Simulation summary

According to HSE03+SOC, lithium lutetium niobium oxide (LiLu₂NbO₆) in R3 has a volume of 12.9 Å³/atom.